We ran r2SCAN (VASP, relaxed) on a-Ti0.50(Si,Ge)0.50/Si0.5Ge0.5 contact sample #4 with Si-site P (plane 1, site #1, neighbors 2 × Ti, 1 × Ge, 3 × Si) and found that its impurity segregation energy from the bulk is -0.807 eV, its electron Schottky barrier shift ΔφBn is -0.0584 eV and its dopant-induced volume change is 0.973 Å³.
When the As dopant occupying Si site 1 in layer 5 of an amorphous Ti0.33(Si,Ge)0.67 contact to Si0.5Ge0.5 (1 Ge and 3 Si nearest neighbors, sample 4) is calculated with a tunnelling model on r2SCAN (VASP, relaxed), the log10 of the specific contact resistance in Ω cm² is -9.54.
When a (20-21) grain boundary in Ru with C in hole 1 and C in hole 2 is calculated with PET-MAD (a learned potential), the E_seg per defect is -0.812 eV, the GB energy is -0.261 J/m2 and the volume expansion per unit boundary area is 0.431 angstrom.
When the arsenic jump along Si(1+)-Si(1+)-O in model A of the SiO2/Si(110) interface (entry 29: Si-Si distance 2.38 Å, Si-O-Si angle 143°) with an applied strain of -1.2% is calculated with HSE06, the formation energy referenced to the atom in crystalline Si is 2.79 eV, the hop reaction energy (EFS − EIS) is 0.779 eV and the energy barrier for the hop is 1.22 eV.
When the Se-on-Si substitution with 6 Ti and 1 Si neighbours in the film of the a-Ti0.50Si0.50-on-Si contact (site 12, sample 21) is calculated with PET-MAD (a learned potential, unrelaxed), the impurity segregation energy from the bulk is -1.21 eV.
When C diffusing via O-Si⁴⁺-O in a-SiO2 (model C, site 72, Si-O-Si bond angles of 135° and 128°) is calculated with HSE06, the hop reaction energy (EFS − EIS) is 0.456 eV and the energy barrier for the hop is 3.05 eV.
We ran PET-MAD (a learned potential) on Te hopping along Si³⁺-O-Si³⁺ at a Si(110)/SiO2 interface, model C (across 24: Si-O-Si 141°) at -0.1% strain and found that its hop reaction energy (EFS − EIS) is 0.256 eV and its energy barrier for the hop is 0.419 eV.
We ran the mean of r2SCAN and BEEF-vdW on O/W(110) (50 L O2 at 350 K) and found that its differential E_ads(O) at final coverage is -3.38 eV and its average E_ads of O is -3.88 eV.
We ran r2SCAN (our DFT code) on O adsorbed on monolayer Re on Pt/Pd(111) under -2% strain (remark: may be unconverged) and found that its work function at 1/4 ML relative to the clean surface is -0.16 eV.
When H hopping along Si⁰-Si³⁺-O at a Si(110)/SiO2 interface, model H (entry 52: Si-Si 2.31 Å, Si-O-Si 146°) is calculated with PET-MAD (a learned potential), the hop reaction energy (EFS − EIS) is 0.368 eV and the energy barrier for the hop is 1.47 eV.
When As_Ge on the film side of the a-Ti0.50Ge0.50/Ge contact (sample 2, site 12, coordinated by 7 Ti) is calculated with PET-MAD (a learned potential, unrelaxed), the impurity segregation energy from the bulk is -1.25 eV.
We ran PET-MAD (a learned potential, grain ang: 20, relaxed ang: 15) on the Cu Σ17(223) grain boundary and found that its GB energy is 0.7 J/m2 and its volume expansion per unit boundary area is 0.127 angstrom.
We ran a tunnelling model on HSE06+SOC on the Sb-on-Ge defect in atomic layer 4 (site 3, next to 1 Ge and 3 Si atoms) of the Si0.5Ge0.5/amorphous Ti0.50(Si,Ge)0.50 junction, sample 4 and found that its log10 of the specific contact resistance in Ω cm² is -9.32.
We ran r2SCAN (VASP, relaxed, spin orbit: False) on In substituting for Si in atomic layer 1 of the interface between amorphous Ti0.50Si0.50 and Si (site 1, coordinated by 4 Ti and 3 Si, sample 3) and found that its impurity segregation energy from the bulk is -1.02 eV, its electron Schottky barrier shift ΔφBn is 0.130 eV and its dopant-induced volume change is 9.11 Å³.
We ran r2SCAN on the C-doped Mo Σ9(114) GB (C at interstitial sites 1 and 3, loose host site vacant, 2× cell) and found that its E_seg per defect is -1.31 eV, its GB energy is 1.78 J/m2, its volume expansion per unit boundary area is 0.781 angstrom and its specific resistance is 1.161 fΩ m².
When the C-decorated Σ11(113) boundary in Ir (interstitial position 1) is calculated with r2SCAN, the E_seg per defect is -0.527 eV, the GB energy is -0.0905 J/m2, the volume expansion per unit boundary area is 0.568 angstrom and the specific resistance is 0.5406 fΩ m².
When the SnHF + H3Si–PH2 insertion reaction is calculated with OrbMol (a learned potential, on PBE0 structures), the binding energy of the pre-reaction complex is 53.66 kJ/mol and the overall reaction energy is -55.73 kJ/mol.
We ran r2SCAN (VASP, four layers) on O/Ru(1 ML)/Ir(111) (remark: may be unconverged) and found that its work function at 1/4 ML relative to the clean surface is 0.12 eV.
When the B dopant occupying Si site 1 in layer 3 of an amorphous Ti0.50(Si,Ge)0.50 contact to Si0.5Ge0.5 (2 Ge and 2 Si nearest neighbors, sample 1) is calculated with r2SCAN (VASP, relaxed), the impurity segregation energy from the bulk is -0.333 eV, the electron Schottky barrier shift ΔφBn is 0.586 eV and the dopant-induced volume change is -10.6 Å³.
We ran PET-MAD (a learned potential) on Tl hopping along C(for Si¹⁺)-O-Si⁴⁺ at a Si(110)/SiO2 interface, model A (across 33: Si-O-Si 160°) at -4.5% strain and found that its formation energy referenced to the atom in crystalline Si is 0.161 eV and its hop reaction energy (EFS − EIS) is 2.16 eV.
We ran PET-MAD (a learned potential, grain ang: 16, relaxed ang: 12) on a (10-13) grain boundary in ruthenium containing a monovacancy at its compressed site and found that its E_seg per defect is -0.327 eV, its GB energy is 2.01 J/m2 and its volume expansion per unit boundary area is 0.512 angstrom.
We ran PET-MAD (a learned potential) on a (20-23) grain boundary in Ru with Cl in hole 1 and found that its E_seg per defect is -1.90 eV, its GB energy is 0.511 J/m2 and its volume expansion per unit boundary area is 0.665 angstrom.
When O adsorbed on monolayer Pd on Rh/Ru(0001) is calculated with the mean of r2SCAN and BEEF-vdW, the adsorption energy of atomic oxygen at 1/4 monolayer coverage is -0.815 eV, the work function at 1/4 ML relative to the clean surface is 0.79 eV and the ΔE_swap of the top two layers with O adsorbed is -0.087 eV atom⁻¹.
We ran HSE06 (PySCF) on the SiF2 + H3Si–PH2 insertion reaction and found that its binding energy of the pre-reaction complex is 21.28 kJ/mol, its ΔE‡_ins is 66.15 kJ/mol and its overall reaction energy is -133.63 kJ/mol.
When the SiCl2 + H3Ge–OSiH3 insertion reaction is calculated with OrbMol (a learned potential, on PBE0 structures), the binding energy of the pre-reaction complex is 53.96 kJ/mol, the ΔE‡_ins is -20.98 kJ/mol and the overall reaction energy is -228.69 kJ/mol.
When the B-for-Si substitution at plane 5, site 1 (4-fold coordinated by Si) in a-Ti0.50Si0.50-on-Si contact sample 1 is calculated with PET-MAD (a learned potential, unrelaxed), the impurity segregation energy from the bulk is -0.0699 eV.
When a Σ11(332) grain boundary in Mo with S in hole 3 and O for its roomy atom and O for its tight atom is calculated with PET-MAD (a learned potential), the E_seg per defect is -2.10 eV and the volume expansion per unit boundary area is 1.51 angstrom.
We ran HSE06+SOC on Ga for Ge in the film (site 3, with 4 Ti and 2 Si as neighbours) at a contact of amorphous Ti0.33(Si,Ge)0.67 on Si0.5Ge0.5, sample 3 and found that its impurity segregation energy from the bulk is -0.464 eV and its electron Schottky barrier shift ΔφBn is 0.135 eV.
We ran a tunnelling model on HSE06+SOC on the Ga-for-Si substitution at plane 4, site 2 (4-fold coordinated by Si) in a-Co0.50Si0.50-on-Si contact sample 2 and found that its log10 of the specific contact resistance in Ω cm² is -9.40.
We ran CCSD(T) at the basis limit on the insertion of SiHCl into the H3Si–F bond and found that its binding energy of the pre-reaction complex is 17.74 kJ/mol, its ΔE‡_ins is 28.15 kJ/mol and its overall reaction energy is -191.21 kJ/mol.
We ran PET-MAD (a learned potential) on O adsorbed on monolayer Ni on Cu/Ru(0001) under -4% strain and found that its adsorption energy of atomic oxygen at 1/4 monolayer coverage is -4.02 eV, its differential O adsorption energy from 1/4 to 1/2 ML is -3.16 eV, its differential adsorption energy of oxygen on going from 1/2 to 1 monolayer is -1.59 eV and its wavenumber of the perpendicular mode of adsorbed O at 1/4 ML is 473 1/cm.
When the Ga-on-Si substitution with 7 Ti and 1 Si neighbours in the film of the a-Ti0.50Si0.50-on-Si contact (site 5, sample 9) is calculated with r2SCAN, the dopant-induced volume change is 1.68 Å³, the energy retained once the dopant has been removed is 0.00078 eV and the absolute residual ΔV after dopant removal is 0.27 Å³.